When an O atom (bonded to 1 In, 1 Ga and 2 Zn; 3.60 Å from the defect) at interstitial H (charge +1; as a hydroxyl; nearest metals In at 2.5 Å, In at 2.6 Å, In at 2.7 Å, Zn at 2.9 Å and Ga at 3.2 Å) in amorphous InGaZnO4 of low density (4.75 g/cm³) is calculated with DFT (r2SCAN) (remark: such values missed their lab check; a learned potential made the glass), the ¹⁷O NMR quadrupolar coupling parameter C_Q is 3.23 MHz and the η$_{Q}$ is 0.88.